[r²SCAN+U] rhombohedral Y₃VO₆ (R-3, No. 148), (01-12)-oriented surface, on: anion: ΔE_H* (anion site) = -0.40 eV
[r²SCAN+U] DyFeO₃ orthoferrite, (100)-oriented surface: ΔE_H* (anion site) = -0.87 eV
[r2SCAN] monoclinic Ca₂Mn₃O₈ (C2/m, No. 12), (31-1)-oriented surface: ΔE_H* (anion site) = -1.24 eV
[r2SCAN] cubic MgO (Fm-3m, No. 225), (100)-oriented surface, on: anion: ΔE_H* (anion site) = 2.12 eV
[r2SCAN] trigonal MgGeTeO₆ (P-31c, No. 163), (0001)-oriented surface: ΔE_H* (anion site) = 0.40 eV
[r²SCAN+U] triclinic La₄MgMo₂O₁₂ (P-1, No. 2), (-112)-oriented surface: ΔE_H* (anion site) = -0.76 eV
[r2SCAN] monoclinic Gd₂W₃O₁₂, (010)-oriented surface: ΔE_H* (anion site) = 0.89 eV
[r²SCAN+U] orthorhombic Y₂W₃O₁₂, (100)-oriented surface, on: anion: ΔE_H* (anion site) = 0.83 eV
[r²SCAN+U] orthorhombic Fe₂WO₆ (Pbcn, No. 60), (010)-oriented surface, on: anion: ΔE_H* (anion site) = -0.98 eV
[r²SCAN+U] Ba2VO4 (P21/c), (001) surface: ΔE_H* (anion site) = 0.45 eV
[r²SCAN+U] beta-Zn₂V₂O₇, (021)-oriented surface: ΔE_H* (anion site) = -0.61 eV
[r2SCAN] M'-YTaO4 (P2/c), (010) surface: ΔE_H* (anion site) = 1.57 eV
[r²SCAN+U] triclinic Zn₇Mo₆O₂₄ (P-1, No. 2), (-111)-oriented surface: ΔE_H* (anion site) = -0.16 eV
[r²SCAN+U] tetragonal PbCeV₂O₈ (I-4m2, No. 119), (100)-oriented surface: ΔE_H* (anion site) = -1.09 eV
[r²SCAN+U] monoclinic Mg₈V₅O₁₆ (C2/m, No. 12), (01-1)-oriented surface, on: anion: ΔE_H* (anion site) = -0.77 eV
[r2SCAN] K3VO4 (I-42m), (101) surface: ΔE_H* (anion site) = 0.83 eV
[r²SCAN+U] perovskite Mn₂CrSbO₆, (101)-oriented surface: ΔE_H* (anion site) = -1.17 eV
[r2SCAN] tetragonal CaTiO₃ perovskite, (100)-oriented surface: ΔE_H* (anion site) = 0.24 eV
[r²SCAN+U] rhombohedral La₃MoO₆ (R-3, No. 148), (21-34)-oriented surface: ΔE_H* (anion site) = -0.03 eV
[r²SCAN+U] perovskite YMnO₃, (001)-oriented surface, on: anion: ΔE_H* (anion site) = -0.82 eV
[r2SCAN] monoclinic K₂Ti₄O₉ (C2/m, No. 12), (100)-oriented surface: ΔE_H* (anion site) = 0.92 eV
[r²SCAN+U] tetragonal La₄Ni₃O₈ (I4/mmm, No. 139), (107)-oriented surface: ΔE_H* (anion site) = -0.68 eV
[r²SCAN+U] orthorhombic Ca₂BiCrO₆ (Cmc2₁, No. 36), (100)-oriented surface, on: anion: ΔE_H* (anion site) = -0.66 eV
[r²SCAN+U] monoclinic Ba₂YCoO₅ (P2₁/c, No. 14), (10-2)-oriented surface: ΔE_H* (anion site) = -1.68 eV